Calculated properties

crystal	symmetry	case	method	remark	result
Zr2TiGe2	P4/mbm	-	r²SCAN+D3(BJ)	-	density of states within about 0.4 eV of the Fermi level 0.793 states/eV per atom
Ag2 K2 Te4 Zr1	C222, no. 21	-	revTPSS	-	volume 33.5 Å³ per atom
C2 F3 Sc4	P-3m1, no. 164	nanosheet, number of layers: 1	HSE06+D3(BJ)	-	density of states within about 0.2 eV of the Fermi level 0.262 states/eV per atom
Cr3 Pt12 V1	Im-3m, no. 229	-	SevenNet-l3i5 (machine-learned potential)	-	shear modulus (Hill average) 85.12 GPa; Young's modulus (Hill average) 226.8 GPa; highest zone-centre vibration of the computed cell 216.5 cm⁻¹; energy of mixing from VPt3 and CrPt3 in the Pm-3m structure -3.195 meV/atom; Poisson's ratio (Hill average) 0.332; longitudinal speed of sound in a polycrystal 4.396 km/s
Pb5SSe2Te2	Immm	-	DFT-PBEsol	-	elastic Debye temperature 184.9 K
Ba3 Sn2 Sr3 Te8	Pm, no. 6	-	DFT-PBEsol	-	energy of mixing from Ba3SnTe4 and Sr3SnTe4 in the Pmm2 structure 14.52 meV/atom
BaSrRhO3	C2/m	-	MACE-MPA-0 (machine-learned potential)	-	formation energy -2.11 eV per atom
Nb2 Ru1	P-3m1, no. 164	V_Nb^{0} (next to 3 Nb and 5 Ru), supercell of 54 atoms, under ruthenium-rich conditions	PET-OMat-S (machine-learned potential)	-	formation energy 2.37 eV
H5 K3 Pd1	P4/mbm, no. 127	Sr_K (10-fold site), 1-in-12 replacement	mTASK	-	net spin moment of the cell 1 μB; largest spin moment on one atom 0.088 μB
AuCuIn2Te4	I-42m	Pb substituting for Au, 1 in 5	revTPSS	-	calculated gap between filled and empty levels 0.000 eV
O5 Ta1 V1	P4/n, no. 85	(100) slab, 13.6 Å slab	MS1	-	ionization energy 7.57 eV
Ni5 Sc4 Zr1	P4/mmm, no. 123	(101) slab, 12.2 Å slab	DFT-PBEsol	-	work function 3.80 eV
In1 O1 Ti3	Cmcm, no. 63	-	DFT-r2SCAN	-	density 6.103 g/cm³; mean distance to the nearest neighbour 2.231 Å; lattice constant a 3.059 Å; lattice constant b 11.09 Å; lattice constant c 8.800 Å; mean distance from In to its 8 nearest neighbours 2.879 Å
Rb2Ag2HfS4	C222	Sb substituting for Hf, 1 in 4	OFR2	doubtful	calculated widest gap near the Fermi level 0.835 eV
Au1 Cu1 Pd3	C2/c, no. 15	(001) slab, 8.9 Å slab	DFT-PBEsol	-	work function 5.33 eV
Al1 Ga1 Ni8 V2	P-1, no. 2	-	DFT-r2SCAN	-	formation energy -0.27 eV per atom
BaAu2Ga2	I4/mmm	(100) surface, 4.5 Å film	DFT-r2SCAN	-	mean distance to the nearest neighbour 2.749 Å; distance between the film's outermost nuclei 2.596 Å; shortest distance between two atoms 2.583 Å
Al1 As1 In1 Sb1	P3m1, no. 156	(11-20) slab, 8.6 Å slab	DFT-PBEsol	-	ionization energy 5.08 eV
D019 WIr3	-	Mn_W, 8.33% Mn doping	DFT-r2SCAN	-	lattice constant a 5.505 Å; lattice constant c 4.397 Å; mean distance from the doped site to its 12 nearest neighbours 2.757 Å; change in volume per atom -0.133 %
C2 Hf1 Ti1	Pmmn, no. 59	-	PET-OMAD-S (machine-learned potential)	-	formation energy -0.92 eV per atom
Al7 Ni1 Ti4	Immm, no. 71	(001) slab, 18.0 Å slab	DFT-PBEsol	-	surface energy 1.87 J/m²
Al1 Co2 Si1	Fm-3m, no. 225	(110) slab, 7.9 Å slab	BEEF-vdW	doubtful: it includes the strain energy of another functional's geometry	surface energy 1.68 J/m²
RbPS3	Immm	(110) surface, 10.7 Å film	DFT-HSE06	-	calculated smallest direct gap 3.100 eV
Pt2PdAu9	P4/mmm	neutral Au-on-Pt antisite, 24-atom cell, from the pure elements	DFT-HSE06	doubtful: it includes the strain energy of another functional's geometry	formation energy -0.20 eV